Computed values

* InAuMg (space group F4̄3m): DFT (PBEsol) mean density of states in a window of roughly ±0.2 eV centred on EF 0.389 states/eV per atom, avg. Fermi velocity vF 10.82 10⁵ m/s, Hill shear modulus 21.77 GPa, VRH Young's modulus 59.38 GPa, stiffness matrix element C11 100.1 GPa, stiffness matrix element C12 59.05 GPa
* Mn₃Nb₂Hf (space group P4/mmm): DFT (PBEsol) mean density of states in a window of roughly ±0.2 eV centred on EF 0.727 states/eV per atom, spin polarisation near the Fermi level -13.60 %, Hill shear modulus 85.46 GPa, VRH Young's modulus 226.2 GPa, stiffness matrix element C11 405.8 GPa, stiffness matrix element C12 119.8 GPa
* Pt₆TiAl (space group P4/mmm), fixed MgTiPt₆ cell: DFT (r2SCAN) mean density of states in a window of roughly ±0.2 eV centred on EF 0.498 states/eV per atom
* NiRuSc₂ (space group P4/mmm), at p = 20 GPa: hybrid DFT (HSE06) (remark: doubtful) mean density of states in a window of roughly ±0.2 eV centred on EF 0.308 states/eV per atom, avg. Fermi velocity vF 4.478 10⁵ m/s
* gamma AlTi, -3% uniaxial deformation along [001], cell otherwise fixed: BEEF-vdW mean density of states in a window of roughly ±0.2 eV centred on EF 0.904 states/eV per atom, avg. Fermi velocity vF 3.651 10⁵ m/s, E_strain 8.330 meV/atom, σ_uniaxial (tensile > 0) -5.097 GPa
* SnCu₄Ni (space group F4̄3m): DFT (r2SCAN) mean density of states in a window of roughly ±0.2 eV centred on EF 0.570 states/eV per atom
* In₄TaHf (space group P4/mmm), under biaxial strain of +1% in the (001) plane: HISS+SOC mean density of states in a window of roughly ±0.2 eV centred on EF 0.397 states/eV per atom, E_strain 3.020 meV/atom, mean in-plane stress σ∥ (positive = tensile) 1.865 GPa
* Ge2Se (space group Cmcm), at 2 GPa: r2SCAN+rVV10 mean density of states in a window of roughly ±0.2 eV centred on EF 0.039 states/eV per atom